Relaxed structures from a DFT study of Zn on Hf's site near the interface of amorphous HfO2 on amorphous InGa3Zn2O8

They can include metastable forms and reference structures, such as a clean host or a free molecule. Learned potentials proposed many of the starting structures, and made any amorphous part.

A periodic cell (Ga60Hf79In20O320Zn41, charge +2), relaxed in HSE06:
520
Lattice="11 11 0 -11 11 0 0 0 25.96" pbc="T T T"
O -4.685 8.357 0.02
Ga 0.813 15.974 0.11
Ga 0.81 4.788 0.229
O 6.092 8.707 0.329
O 0.561 12.359 0.363
O 0.615 1.28 0.45
Ga 1.76 9.294 0.595
Ga -9.139 9.399 0.612
O 4.111 11.01 0.612
O 4.352 16.859 0.597
O 4.511 5.739 0.743
O -6.567 11.008 0.688
Zn 4.585 12.931 0.832
O 0.395 19.261 0.833
O 0.449 8.016 0.877
O 3.418 8.437 0.925
O -7.521 8.503 0.909
O -0.762 5.761 0.998
Zn -6.192 12.908 1.024
O -0.834 17.051 0.96
In -1.274 13.465 1.106
In -1.232 2.352 1.159
O -3.305 9.993 1.295
O 1.746 16.542 1.618
O 1.813 5.468 1.712
Zn -3.698 11.858 1.704
O -3.833 16.834 1.71
O -3.929 5.628 1.81
Zn -3.988 7.809 1.774
Zn 7.204 12.106 1.78
Zn 6.934 7.825 1.913
Ga 4.627 9.744 1.919
In -1.278 9.78 1.872
In -1.084 20.759 1.869
O -9.871 10.381 2.031
O 1.074 10.362 1.97
Ga -6.443 9.772 2.106
Ga 1.347 12.303 2.101
O 3.031 13.109 2.067
Zn -5.283 15.526 2.142
Ga -9.573 12.284 2.189
O -7.836 13.012 2.198
O -4.738 13.609 2.178
Ga 0.495 17.815 2.23
Ga 0.535 6.762 2.313
O -2.078 7.703 2.3
O 0.524 2.981 2.43
O 5.782 13.241 2.444
O 0.525 14.026 2.412
In 3.514 17.722 2.361
O -2.253 3.585 2.549
Ga -2.128 5.539 2.515
In 3.473 6.707 2.508
O 6.363 10.474 2.523
O 9.254 11.707 2.474
O -1.64 11.878 2.473
Ga -2.127 16.609 2.53
O -2.229 19.047 2.457
O -2.083 14.748 2.594
Zn 2.631 3.813 2.707
Zn 2.527 14.887 2.659
Zn 5.974 15.211 2.804
O -5.776 8.045 2.854
O 5.178 7.968 2.95
O -5.195 11.05 3.014
O 1.788 7.907 3.104
O 1.771 18.835 3.066
O 4.222 4.837 3.395
O 3.615 10.338 3.384
O 4.185 15.889 3.37
O -7.593 10.148 3.516
Zn 4.175 12.294 3.528
O -0.456 16.872 3.533
O -0.397 5.745 3.551
Ga 1.809 9.747 3.675
Zn -6.889 12.002 3.72
Zn -3.388 13.804 3.679
Ga -9.396 9.598 3.767
Ga 0.184 4.043 3.923
Ga 0.07 15.1 3.869
O -0.929 9.653 3.984
O -0.603 20.559 4.016
O 1.213 11.722 4.059
O -9.83 11.788 4.131
Zn 8.199 13.789 4.235
O -2.771 6.016 4.296
Ga 6.805 10.566 4.281
O -2.866 17.067 4.28
In -2.044 7.956 4.488
Ga -4.233 10.637 4.496
In -0.901 11.764 4.495
O 1.808 15.338 4.531
O 1.889 4.112 4.599
In 10.134 11.597 4.606
In -1.956 18.939 4.558
Ga -5.631 7.872 4.72
O -3.973 8.864 4.72
Ga 5.498 7.856 4.758
O 6.595 14.696 4.827
O 3.319 6.739 4.898
O 7.102 8.869 4.881
O -2.97 11.98 4.944
O 3.473 17.904 4.904
O -0.903 2.997 5.046
O 8.051 11.837 5.022
O -0.772 13.963 5.04
O -4.383 14.558 5.095
Ga 3.396 16.046 5.141
Ga 3.438 4.937 5.202
O 3.681 13.137 5.16
O -7.265 12.966 5.275
O 1.66 9.29 5.494
Ga -3.776 5.251 5.57
O 5.672 11.232 5.586
Ga -3.79 16.182 5.561
O 1.634 20.269 5.612
O 5.84 6.376 5.733
O -5.096 6.459 5.733
In 1.938 12.377 5.94
O -5.112 11.24 5.993
In -9.034 12.278 6.042
Ga 2.683 7.921 6.088
Zn 5.132 13.95 6.08
Zn -5.884 13.88 6.195
Ga 2.774 18.998 6.183
O 4.502 8.614 6.274
O -1.271 7.921 6.425
O -6.434 8.692 6.372
O -0.165 11.345 6.527
O -1.241 18.892 6.49
O -0.119 0.341 6.619
Zn 0.02 9.348 6.571
Ga -0.489 3.459 6.832
Ga 4.634 10.355 6.847
Ga 7.126 11.673 6.835
Ga -3.522 12.094 6.778
Ga -0.561 14.397 6.808
O 4.098 15.533 6.793
Zn 0.068 20.296 6.775
O 4.077 4.47 6.872
Ga -6.24 10.381 7.125
O -2.997 5.154 7.239
O -0.392 5.227 7.197
O 1.143 2.729 7.274
O 3.011 11.064 7.29
O 1.078 13.688 7.289
O -0.451 16.139 7.312
O -3.036 16.17 7.264
Zn 5.642 7.211 7.416
Zn -5.325 7.268 7.429
O -7.948 11.017 7.415
O 6.391 13.269 7.422
Ga -1.834 6.618 7.591
O -4.649 13.307 7.594
O -1.892 13.31 7.588
Ga -1.848 17.581 7.632
O -1.723 2.447 7.738
O 2.015 7.453 7.717
O 2.041 18.415 7.747
O -2.663 10.737 7.768
O 8.432 10.696 7.754
O 5.98 10.532 8.097
O -3.568 7.627 8.223
O 7.402 7.613 8.216
Ga -1.052 11.606 8.184
Ga 9.914 11.734 8.21
Zn 0.937 5.896 8.312
Zn 0.923 16.883 8.327
O 0.413 9.827 8.616
O -5.186 10.389 8.609
In -3.27 3.565 8.652
In -3.3 14.603 8.688
Ga 4.229 15.689 8.726
O 0.459 20.781 8.7
Ga 4.206 4.644 8.793
Ga -3.529 9.399 8.844
Ga 7.509 9.382 8.798
Ga 2.215 10.367 8.819
O -6.447 6.656 8.886
O 4.539 6.657 8.888
Ga -8.767 10.344 8.934
Zn 1.78 2.649 9.029
Zn 1.78 13.673 9.005
Zn 5.435 12.625 9.086
O 3.791 13.894 9.116
O -0.78 6.883 9.21
Zn -5.5 12.509 9.193
O -7.22 13.85 9.183
O -0.796 17.892 9.233
Ga 2.864 7.41 9.423
O 3.512 9.212 9.468
O 6.045 15.626 9.478
Ga 2.861 18.387 9.477
O 2.382 5.464 9.602
O -7.519 9.171 9.61
O -4.987 15.64 9.552
O 2.389 16.459 9.613
O 1.96 11.783 9.921
Ga -0.249 8.697 9.977
O -9.045 11.787 9.995
O -1.082 11.985 10.014
Ga -0.26 19.694 10.041
O -2.03 9.306 10.108
O 8.951 9.304 10.125
O 9.883 11.962 10.068
O -3.811 13.064 10.105
O 7.141 13.05 10.064
In -4.662 6.619 10.18
In 6.324 6.647 10.159
O 6.395 8.937 10.353
O -2.138 4.156 10.463
O -4.562 8.812 10.476
O -2.141 15.177 10.455
O 1.387 7.873 10.581
O 4.793 11.655 10.592
O 1.351 18.826 10.624
O 1.09 3.158 10.749
Ga -1.44 5.863 10.68
Ga -6.113 9.866 10.711
Ga 4.8 9.86 10.719
O 1.145 14.145 10.75
Ga -1.457 16.886 10.703
O -6.146 11.684 10.784
Ga -2.67 11.939 10.998
Ga 8.273 11.944 11.013
Zn 0.5 11.443 11.1
O -2.849 6.849 11.164
Zn -10.523 11.453 11.153
In -7.648 12.984 11.21
In 3.331 12.983 11.167
O -2.881 17.886 11.152
Ga 1.837 4.796 11.409
Ga 1.862 15.798 11.415
Zn -3.747 14.476 11.579
Zn 7.262 14.494 11.569
O 3.535 4.02 11.689
O -0.017 5.35 11.697
Ga -3.029 8.8 11.66
Ga 7.918 8.845 11.651
O 3.557 14.993 11.694
O -0.023 16.32 11.686
O 5.104 6.69 11.841
O 0.107 9.603 11.832
O -5.899 6.653 11.857
O 0.097 20.609 11.866
In -0.715 3.139 12.034
In -0.705 14.154 12.02
O -3.285 10.684 12.182
O 7.641 10.701 12.206
O 4.499 9.349 12.403
O -6.457 9.379 12.428
Ga 4.728 5.075 12.507
Ga 1.146 8.046 12.481
O -2.612 13.098 12.493
O 8.369 13.101 12.498
Ga 4.737 16.044 12.536
Ga 1.149 19.046 12.504
O 2.114 6.345 12.828
O 0.017 12.293 12.785
O 2.118 17.317 12.818
O 0.035 1.301 12.858
O -8.136 11.957 12.95
O 2.858 11.957 12.901
O -4.784 15.126 12.972
O 6.246 15.122 12.995
Zn -5.278 8.041 13.178
Zn 5.696 8.033 13.202
O 1.311 3.763 13.317
O 7.591 8.262 13.338
O 1.288 14.729 13.322
O -0.391 7.427 13.412
O -3.379 8.25 13.35
Zn -0.604 10.424 13.442
O -0.405 18.408 13.393
Zn -0.565 21.413 13.51
Zn 3.431 10.214 13.641
Zn -7.552 10.211 13.675
O -1.26 4.187 13.818
O -1.284 15.205 13.799
Hf 0.255 5.539 13.875
Hf 0.26 16.53 13.862
Hf 1.623 2 14.084
O 2.101 8.627 14.061
Hf -3.57 11.803 14.059
Hf 7.44 11.803 14.117
Hf 1.575 12.944 14.068
O 2.125 19.63 14.053
O 4.302 5.27 14.351
O 4.306 16.245 14.376
Zn -2.048 7.507 14.524
Zn -2.082 18.479 14.501
Hf 3.162 6.926 14.712
O -2.065 10.69 14.704
O 8.942 10.684 14.748
O -5.231 13.031 14.693
O 5.756 13.044 14.726
Hf 3.196 17.943 14.691
O -6.046 7.932 14.962
O 4.906 7.943 14.964
Hf -5.285 15.021 15.035
O -10.485 10.697 15.136
O 0.526 10.794 15.05
Hf 5.74 15.029 15.068
O -4.868 10.615 15.272
O 6.111 10.622 15.266
O -2.521 13.136 15.31
O 1.662 5.665 15.385
O 8.527 13.127 15.369
O 1.669 16.71 15.36
O 3.284 10.585 15.526
O -7.879 13.526 15.45
O 3.029 13.452 15.47
O -0.916 5.953 15.62
O -7.72 10.616 15.605
O -3.689 16.056 15.572
O -0.929 16.954 15.597
O -3.665 5.042 15.651
O 0.398 13.199 15.718
O 0.505 2.128 15.769
Hf -1.846 4.095 15.816
Hf -1.885 15.096 15.78
O -2.998 7.944 16.138
Hf 1.549 9.453 16.149
Hf 9.984 11.832 16.149
Hf -1.065 11.853 16.087
Hf -6.356 12.004 16.092
Hf 4.565 12.008 16.077
O -3.048 18.903 16.138
Hf -9.399 9.456 16.258
Hf -4.807 8.843 16.411
Hf 6.141 8.855 16.421
O 2.691 7.678 16.605
O 2.785 18.717 16.573
O -0.01 8.111 16.734
O 0.009 19.091 16.75
O -0.029 4.086 17.04
O -5.556 14.959 17.047
O -0.074 15.119 17.044
Hf 1.886 3.068 17.092
Hf 0.675 6.204 17.108
Hf 1.791 13.966 17.122
O 5.396 14.937 17.065
Hf 0.668 17.174 17.067
O -5.436 7.086 17.526
O -0.933 10.392 17.498
O 10.093 10.35 17.528
O 5.474 7.171 17.551
O -5.048 12.174 17.617
O 5.865 12.199 17.599
O -2.516 4.179 17.738
O -2.563 15.318 17.707
Hf -1.882 19.506 17.712
Hf -1.873 8.48 17.768
O -7.469 12.921 17.838
O -1.513 12.868 17.849
Hf -4.163 16.623 17.818
Hf -4.109 5.494 17.855
O -6.035 9.598 17.935
O -3.521 9.664 17.936
O 4.901 9.67 17.941
O 7.451 9.694 17.867
O 2.116 10.108 17.878
O 3.422 12.861 17.864
O -1.424 1.721 17.969
O 2.187 4.863 18.022
O 2.147 15.774 17.988
O -8.965 10.066 18.085
Hf -7.174 7.894 18.401
Hf 3.64 8.048 18.447
O 0.971 12.78 18.544
O 1.135 1.93 18.557
O -2.749 6.782 18.672
O -2.742 17.9 18.71
Hf -5.701 13.83 18.803
Hf 5.187 13.813 18.826
O 1.728 18.383 18.848
Hf -0.874 3.537 18.927
O -0.241 5.698 18.926
Hf -0.978 14.678 18.891
O -0.256 16.787 18.919
O 1.623 7.471 18.989
Hf 6.273 10.918 19.145
Hf -4.603 10.907 19.224
Hf -0.966 11.463 19.219
Hf 2.562 11.508 19.309
Hf -8.385 11.675 19.283
Hf 9.966 11.237 19.37
O -4.894 15.755 19.444
O 6.175 15.604 19.509
O -0.891 8.371 19.574
O 3.871 17.246 19.604
O -0.837 19.66 19.611
O 3.824 6.455 19.709
O 6.807 13.021 19.798
O -4.088 13.073 19.802
O -6.406 11.899 19.934
Hf 1.781 16.56 19.9
Hf 1.742 5.582 19.954
O 4.501 11.943 19.978
O -7.633 9.093 20.101
O 3.129 9.38 20.099
O 8.165 10.748 20.094
O -2.626 10.779 20.129
O 0.699 10.76 20.142
Hf 1.192 19.77 20.245
O -2.112 4.427 20.283
O -10.223 10.8 20.27
O 0.674 14.912 20.349
O -2.159 15.584 20.264
O 0.715 3.867 20.394
Hf -1.555 6.428 20.45
O -1.22 13.122 20.447
O 4.088 14.468 20.442
Hf -1.524 17.563 20.436
O -1.101 1.954 20.473
Hf 0.911 8.749 20.523
O -6.766 14.449 20.451
O 5.916 9.737 20.89
O -4.82 9.775 20.996
O 2.222 12.636 21.127
O -8.606 12.678 21.097
Hf 4.72 5.339 21.207
Hf 7.456 14.319 21.201
O 0.445 17.948 21.169
O 0.383 6.745 21.286
O -2.941 7.653 21.326
Hf -3.399 14.285 21.257
Hf 4.664 16.328 21.268
O -2.953 18.776 21.342
Hf 0.539 2.196 21.587
Hf 0.434 13.315 21.583
O 2.61 16.759 21.738
O 2.639 5.593 21.78
Hf -2.82 9.595 21.823
Hf 7.738 9.663 21.767
Hf 4.193 9.015 21.879
Hf -6.552 9.095 21.86
O -4.438 4.931 22.027
O -5.735 7.209 22.012
O 5.275 7.21 22.033
O -0.686 9.451 21.968
Hf 4.064 13.025 21.995
Hf -6.798 13.054 22.034
O -4.359 15.948 22.003
O 2.189 8.41 22.206
O 2.093 19.726 22.205
O 9.704 10.216 22.349
O -1.839 16.812 22.422
O -1.893 5.688 22.496
O 4.024 10.94 22.491
O -6.777 11.03 22.511
O -4.774 13.2 22.503
O 6.055 13.199 22.474
O -2.488 2.886 22.897
O -2.305 13.896 22.923
O -6.753 15.029 22.934
O 4.094 15.008 22.906
Hf -3.789 17.685 22.929
Hf -3.747 6.648 22.977
Hf 1.543 6.709 23.109
O 0.399 14.544 23.147
Hf 1.532 17.901 23.066
O 0.775 0.883 23.191
O 0.339 3.371 23.197
O 9.388 11.242 23.273
O 0.363 11.968 23.272
O 7.956 11.216 23.367
Zn 0.973 21.015 23.407
O -3.71 8.655 23.528
O -2.286 10.723 23.519
O 7.128 8.761 23.573
Hf -0.299 10.112 23.803
Hf -1.447 4.317 23.925
Hf -1.387 15.496 23.878
O 0.196 19.329 23.941
O 0.225 8.105 23.993
O 4.23 8.921 24.038
O -6.649 9.007 23.982
O 3.036 12.724 24.03
O -7.747 12.791 24.087
Hf 6.989 13.139 24.314
O 3.049 17.5 24.312
Hf -3.868 13.248 24.396
O -5.229 5.959 24.466
O 5.8 6.076 24.505
O 3.066 6.378 24.462
Hf 3.739 10.859 24.529
O 0.252 16.918 24.501
O 0.268 5.725 24.568
Hf -6.922 10.947 24.572
O 5.804 11.347 24.627
Hf 1.255 2.112 24.698
O -4.84 11.34 24.657
Hf 1.171 13.271 24.673
O -2.545 17.561 24.675
Hf 4.093 4.456 24.834
O -2.558 6.35 24.801
Hf 4.072 15.566 24.801
O 1.759 10.18 24.952
O -2.999 14.985 25.031
O -8.848 10.338 25.056
O -3 3.722 25.179
Hf -3.468 9.934 25.162
Hf 7.246 10.015 25.153
Hf -6.367 7.502 25.31
Hf -0.95 18.579 25.348
Hf -0.89 7.278 25.446
Hf 4.56 7.459 25.364
O -5.557 14.045 25.436
O 5.346 14.062 25.387
O 2.256 14.906 25.431
O 2.291 3.805 25.501
O -1.407 9.36 25.541
O -0.373 3.415 25.576
O -0.388 14.616 25.564
Zn -3.822 16.498 25.807
Zn -3.945 5.267 25.885
O 9.028 9.32 25.909
O 7.917 12.02 25.949
O -2.769 12.376 25.895
